Calculations on Hf4VCN4 [I4mm] with MS0 (remark: doubtful: the cell isn't fully relaxed) yield an electronic density of states near the Fermi level (within about 0.2 eV) of 0.370 states/eV per atom and a largest local magnetic moment (spin contribution) of 0.032 Bohr magnetons.